Mg3CAs in Pm-3m, no. 221 was studied in DFT-PBE, where its V/N equals 16.6 Å³ per atom.
La2NSeF in P3m1 was studied in DFT-r2SCAN, where its hydrostatic charge constant (d_h) equals 1.0 pC/N, its minimum principal strain per unit electric field along the polar axis equals -2.1 pC/N, its highest piezoelectric charge constant in shear equals 11.8 pC/N and its maximum thickness-shear electromechanical coupling coefficient k² equals 2.9 %.
Within r2SCAN+rVV10, Ba2IrH5 in I4mm, no. 107 is found to have a formation enthalpy of -0.67 eV per atom.
Within DFT-r2SCAN, RbLuF4 in Cmcm is found to have a density of 4.65 g/cm^3, an energy relative to competing phases of 51 meV/atom and an E_coh of 5.34 eV per atom.